Calculated properties

dicalcium silicide (Ca2Si) (space group P6_3/mmc, #194) by r²SCAN → imaginary part of the interband dielectric function at 0.5 eV 0.92, imaginary part of the interband dielectric function at 0.75 eV 1.9, imaginary part of the interband dielectric function at 1 eV 3.0, imaginary part of the interband dielectric function at 1.25 eV 5.4, imaginary part of the interband dielectric function at 1.5 eV 9.9, imaginary part of the interband dielectric function at 2 eV 21
VFeZn (space group I4mm) by r²SCAN → imaginary part of the interband dielectric function at 3 eV 17, imaginary part of the interband dielectric function at 5 eV 9.1
Y2PtCu3 (space group Pmm2, #25) by r²SCAN → imaginary part of the interband dielectric function at 0.5 eV 74, imaginary part of the interband dielectric function at 0.75 eV 50, imaginary part of the interband dielectric function at 1 eV 38, imaginary part of the interband dielectric function at 1.25 eV 28, imaginary part of the interband dielectric function at 1.5 eV 18, imaginary part of the interband dielectric function at 2 eV 9.2
La2Pd3PtP4 (space group P-4m2, #115) by r²SCAN → imaginary part of the interband dielectric function at 0.5 eV 53, imaginary part of the interband dielectric function at 0.75 eV 44, imaginary part of the interband dielectric function at 1 eV 35, imaginary part of the interband dielectric function at 1.25 eV 18, imaginary part of the interband dielectric function at 1.5 eV 12, imaginary part of the interband dielectric function at 2 eV 13
Mg6PdPt2 (space group P-3m1, #164) by r²SCAN → imaginary part of the interband dielectric function at 3 eV 8.0, imaginary part of the interband dielectric function at 5 eV 4.3
CaPd4Si12 (space group Im-3, #204) by r²SCAN → imaginary part of the interband dielectric function at 0.5 eV 140, imaginary part of the interband dielectric function at 0.75 eV 68, imaginary part of the interband dielectric function at 1 eV 46, imaginary part of the interband dielectric function at 1.25 eV 34, imaginary part of the interband dielectric function at 1.5 eV 20, imaginary part of the interband dielectric function at 2 eV 21
V5Fe4Co (space group P4/mmm, #123) by r²SCAN → imaginary part of the interband dielectric function at 0.5 eV 125, imaginary part of the interband dielectric function at 0.75 eV 51, imaginary part of the interband dielectric function at 1 eV 30, imaginary part of the interband dielectric function at 1.25 eV 25, imaginary part of the interband dielectric function at 1.5 eV 25, imaginary part of the interband dielectric function at 2 eV 20
ErZn12 (space group I4/mmm) by r²SCAN → imaginary part of the interband dielectric function at 3 eV 19, imaginary part of the interband dielectric function at 5 eV 4.5
YMg2Au8 (space group C2/m, #12) by r²SCAN → imaginary part of the interband dielectric function at 3 eV 8.0, imaginary part of the interband dielectric function at 5 eV 5.6
SrRu2GeN (space group Cmcm, #63) by r²SCAN → imaginary part of the interband dielectric function at 0.5 eV 56, imaginary part of the interband dielectric function at 0.75 eV 32, imaginary part of the interband dielectric function at 1 eV 25, imaginary part of the interband dielectric function at 1.25 eV 21, imaginary part of the interband dielectric function at 1.5 eV 22, imaginary part of the interband dielectric function at 2 eV 23
CaLaRhPd (space group Amm2, #38) by r²SCAN → imaginary part of the interband dielectric function at 3 eV 12, imaginary part of the interband dielectric function at 5 eV 6.0
Pd2SbTe3 (space group P-3m1) by r²SCAN → imaginary part of the interband dielectric function at 0.5 eV 115, imaginary part of the interband dielectric function at 0.75 eV 68, imaginary part of the interband dielectric function at 1 eV 53, imaginary part of the interband dielectric function at 1.25 eV 37, imaginary part of the interband dielectric function at 1.5 eV 29, imaginary part of the interband dielectric function at 2 eV 20
SrMgPt (space group P-62m) by r²SCAN → imaginary part of the interband dielectric function at 3 eV 7.0, imaginary part of the interband dielectric function at 5 eV 3.5
Ba3CaMg8 (space group R3m) by r²SCAN → imaginary part of the interband dielectric function at 3 eV 6.7, imaginary part of the interband dielectric function at 5 eV 1.7
Ni6CuGa5 (space group Cmmm, #65) by r²SCAN → imaginary part of the interband dielectric function at 0.5 eV 25, imaginary part of the interband dielectric function at 0.75 eV 8.3, imaginary part of the interband dielectric function at 1 eV 6.4, imaginary part of the interband dielectric function at 1.25 eV 8.5, imaginary part of the interband dielectric function at 1.5 eV 9.2, imaginary part of the interband dielectric function at 2 eV 10
Ca2ScZrAs4 (space group P2/m, #10) by r²SCAN → imaginary part of the interband dielectric function at 0.5 eV 15, imaginary part of the interband dielectric function at 0.75 eV 17, imaginary part of the interband dielectric function at 1 eV 10, imaginary part of the interband dielectric function at 1.25 eV 14, imaginary part of the interband dielectric function at 1.5 eV 12, imaginary part of the interband dielectric function at 2 eV 11
Ca3Zn11 (space group Immm, #71) by r²SCAN → imaginary part of the interband dielectric function at 3 eV 10, imaginary part of the interband dielectric function at 5 eV 4.3
Mo4GaAlC2 (space group P-6m2) by r²SCAN → imaginary part of the interband dielectric function at 0.5 eV 44, imaginary part of the interband dielectric function at 0.75 eV 21, imaginary part of the interband dielectric function at 1 eV 21, imaginary part of the interband dielectric function at 1.25 eV 32, imaginary part of the interband dielectric function at 1.5 eV 33, imaginary part of the interband dielectric function at 2 eV 12
MgRh2PdC (space group P4/mmm, #123) by r²SCAN → imaginary part of the interband dielectric function at 0.5 eV 41, imaginary part of the interband dielectric function at 0.75 eV 41, imaginary part of the interband dielectric function at 1 eV 38, imaginary part of the interband dielectric function at 1.25 eV 36, imaginary part of the interband dielectric function at 1.5 eV 34, imaginary part of the interband dielectric function at 2 eV 22
Sc5Cu2Ga5 (space group C2/m, #12) by r²SCAN → imaginary part of the interband dielectric function at 0.5 eV 42, imaginary part of the interband dielectric function at 0.75 eV 32, imaginary part of the interband dielectric function at 1 eV 29, imaginary part of the interband dielectric function at 1.25 eV 28, imaginary part of the interband dielectric function at 1.5 eV 26, imaginary part of the interband dielectric function at 2 eV 22
Ti8Si (space group I4/mmm, #139) by r²SCAN → imaginary part of the interband dielectric function at 0.5 eV 111, imaginary part of the interband dielectric function at 0.75 eV 69, imaginary part of the interband dielectric function at 1 eV 46, imaginary part of the interband dielectric function at 1.25 eV 32, imaginary part of the interband dielectric function at 1.5 eV 25, imaginary part of the interband dielectric function at 2 eV 18
Y3SnS2 (space group P-3m1, #164) by r²SCAN → imaginary part of the interband dielectric function at 3 eV 5.7, imaginary part of the interband dielectric function at 5 eV 5.6
Pd13Tl9 (space group P-3m1) by r²SCAN → imaginary part of the interband dielectric function at 3 eV 8.7, imaginary part of the interband dielectric function at 5 eV 7.0
Y2Ru5AlSi2 (space group P4/mbm) by r²SCAN → imaginary part of the interband dielectric function at 3 eV 16, imaginary part of the interband dielectric function at 5 eV 11